First-principles data

Sn3Pd12W [#123] / r²SCAN+SOC / density of states N(E) averaged over approximately E_F ± 0.4 eV 0.480 states/eV per atom
Co3Pd2CuSe8 [R3m], Bi substituting for Pd (4-fold site), 1 in 4 / optB86b-vdW / density of states N(E) averaged over approximately E_F ± 0.4 eV 0.520 states/eV per atom
Ga6Pd5NiHf6 [#174], closely spaced dopants / DFT-PBEsol / density of states N(E) averaged over approximately E_F ± 0.4 eV 0.432 states/eV per atom / binding energy E_b of the defect pair (negative for attraction) -0.066 eV
AgPdSrGe2 [#119] / r²SCAN+rVV10 / density of states N(E) averaged over approximately E_F ± 0.4 eV 0.419 states/eV per atom
Ga5CoEr [#123], V(Ga)⁰ center (12-fold site), 28-atom supercell / DFT-HSE06 / density of states N(E) averaged over approximately E_F ± 0.4 eV 0.251 states/eV per atom / degree of spin polarisation around E_F -13.71 % / total spin magnetic moment of the cell 14.72 μB / maximum local spin moment 3.021 μB
ZnNbSc2 [#123], Ti(Nb) center, 1 in every 8 substituted / HISS (remark: doubtful: the average over energy may be far from the value at the Fermi level itself, and can even change the other way) / density of states N(E) averaged over approximately E_F ± 0.4 eV 0.572 states/eV per atom
SnSi3C2Ge2 [Pm], Nb substituting for Sn (site 1 of 2), 1 in 4 / DFT-PBEsol / density of states N(E) averaged over approximately E_F ± 0.4 eV 0.222 states/eV per atom
Pt2S2SeTe [#8], Se(Te)⁰ center (site 2 of 2), 36-atom supercell / HSE12 (remark: doubtful: the average over energy may be far from the value at the Fermi level itself, and can even change the other way) / density of states N(E) averaged over approximately E_F ± 0.4 eV 0.044 states/eV per atom